ScZn₂ (P6₃/mmc, #194) by r²SCAN => 3d orbital population per Sc atom (occupied states) 2.2, normalized first moment of the occupied Sc 3d projected density of states about E_F -1.56 eV, 3d orbital population per Zn atom (occupied states) 10, normalized first moment of the occupied Zn 3d projected density of states about E_F -7.47 eV
CaIr₄Si₃ (P4/mmm, #123) by r²SCAN => 450 nm reflectance 52 %, 550 nm reflectance 44 %, 633 nm reflectance 45 %, 650 nm reflectance 46 %
PrOI (P4/nmm, #129) by r²SCAN+rVV10 => electron effective mass in the ab plane 1.3 m0, effective electron mass in the c direction 1.1 m0
Ba4BiPBr2 (P2/m) by r²SCAN+rVV10 shifted to the HSE06 gap => n_∞ 2.49, ε_inf 6.19, refractive index at 589 nm 2.78, long-wavelength Δn 0.062, optical birefringence at 589 nm 0.303, threshold energy for direct absorption of 1 per micrometer 1.32 eV